| compound | space group | system | method | remark | result |
|---|---|---|---|---|---|
| TiCo | Pm-3m, cubic | pressurized to 12 GPa | WC | doubtful | net moment 0.25 μB per atom |
| LuAl2GaO6 | R3, rhombohedral | - | GGA-PBEsol | - | hole mass (harmonic mean over directions) 3.174 m_e |